DFT results

Ag2Au5Zr (space group I4/mmm)
functional: r²SCAN
density: 14.92 g/cm^3
average distance from each atom to its closest neighbor: 2.889 Å
lattice parameter a: 4.292 Å
length of lattice vector c: 15.62 Å
Au-site bond length averaged over the 12 nearest neighbours: 2.945 Å

AlInCoRh (space group F-43m)
functional: MACE-MPA-0 (machine-learned potential)
ΔHf: -0.39 eV per atom

CaAg2SiS4 (space group Pmn21), +3% biaxial strain in the (001) plane
functional: r²SCAN
V/N: 23.6 Å3/atom

rock-salt YSe (space group Fm-3m), at 1.5 GPa
functional: LDA
density of electronic states g(E) within roughly 0.2 eV on either side of the Fermi level: 0.507 states/eV per atom
Fermi velocity averaged over the Fermi surface: 8.286 10⁵ m/s

CoNiAgCu (space group Pmm2)
functional: EAM (force field)
remark: without LO-TO splitting
highest Γ-point phonon frequency: 250 1/cm

Li5NI2 (space group Immm)
functional: HSE06
V/N: 20.2 Å3/atom

Sr3Al3Ge2TaO14 (space group P321), on the lattice of Sr3Ga3Ge2TaO14
functional: r²SCAN
remark: doubtful
hole eff. mass (directional harmonic avg.): 3.062 m_0

GaAlP2Te4Se4 (space group P1), -0.5% uniaxial strain along [100]
functional: r²SCAN
electron band mass: 0.61 m_0

TeO2 (space group Ima2), +4.5% shear strain between [001] and [100]
functional: r²SCAN
elastic strain energy: 1.047 meV atom⁻¹
shear stress τ: 0.442 GPa

Pt3TiSe6Te2 (space group P3m1), on the lattice of HfPt3Se6Te2
functional: HSE12
remark: doubtful: the k-mesh, or the interpolation on it, may be too coarse
net spin moment: 0.01 Bohr magnetons per atom

BiLuH2O2S2 (space group Pm)
functional: HSE06
calculated minimum direct band gap: 3.378 eV

In2CS (space group I-42d)
functional: GLLB-SC
hole eff. mass (directional harmonic avg.): 0.231 m_0

NiCoRu2Si4 (space group Cmmm), +0.5% biaxial strain in the (010) plane
functional: PBEsol
remark: doubtful: the average over energy may be far from the value at the Fermi level itself, and can even change the other way
density of electronic states g(E) within roughly 0.2 eV on either side of the Fermi level: 0.648 states/eV per atom

V6PdPtSi4 (space group Pm)
functional: PET-OMat-S (machine-learned potential)
ΔHf: -0.44 eV per atom

Zr3HfSi8 (space group Pm)
functional: BEEF-vdW
density of electronic states g(E) within roughly 0.4 eV on either side of the Fermi level: 0.277 states/eV per atom

Co4Fe4SiGe3 (space group Pm)
functional: r²SCAN
calculated band gap: 0.00 eV